Calculations on YRu2Ga2C (P4/mmm) with r2SCAN+SOC yield a density of states within about 0.2 eV of the Fermi energy of 0.477 states/eV per atom.
Calculations on Co2MnIn (Fm-3m) with DFT (r2SCAN) yield a density of states within about 0.2 eV of the Fermi energy of 0.991 states/eV per atom, an average Fermi velocity of 3.013 10⁵ m/s, a spin polarisation in the vicinity of the Fermi level of -57.12 % and a maximum local spin moment of 3.496 μ_B.
Calculations on MoAgNi2 (I4/mmm) with hybrid DFT (HSE06) yield a density of states within about 0.2 eV of the Fermi energy of 0.610 states/eV per atom and an average Fermi velocity of 3.751 10⁵ m/s.
Calculations on Al2C3 (aluminum carbide) (C2/m, No. 12) (constrained to the Mg2C3 lattice) with rSCAN yield a density of states within about 0.2 eV of the Fermi energy of 0.288 states/eV per atom.